First-principles data

formula; system; method; remark; result
[FeCl3(OH)]2- (solvent: water); tetrahedral, quintet; B3LYP-D4/C-PCM with 12 explicit outer waters; -; "average Fe–Cl bond length 2.398 angstrom; average iron–hydroxide bond distance 1.932 angstrom; hydrogen-bond number N_HB (donor: solute, acceptor: outer waters) 1; no. of H-bonds accepted from outer H₂O 8"
gas-phase dissociative ionization e⁻ + WO2(NMe2)2 → WO2(NMe2)⁺ + NMe2 + 2 e⁻; -; r²SCAN-D4//ωB97X-D3(BJ); not checked against measurements; thermochemical threshold at 0 K 11.73 eV
a free-standing (100) film of 6 cation layers cut from α-PbO2-type (Pbcn) SnO2; indexed on a 4.7 × 5.7 × 5.2 Å cell, with 2 HF taken up on each face per 30 Å² cell; one-shot HSE06 on r²SCAN+rVV10 orbitals and geometries; "not checked against measurements; sensitive to the arrangement of H"; change in ionization potential relative to the bare film (from the bulk VBM, averaged over both surfaces) -0.29 eV
wurtzite GaN co-doped with Ca (25% of cation sites) and Si (25% of cation sites); stress-free, single Ga24Ca12Si12N48 special quasirandom structure, collective polarization reversal through the hexagonal-BN-like intermediate; r2SCAN; "the same calculation in r2SCAN+rVV10 missed its lab check; real films switch at far lower fields"; "intrinsic coercive field from the maximum slope of the switching path, forward 37.5 MV/cm; intrinsic coercive field for backward switching, from the steepest slope of the energy path 50.0 MV/cm"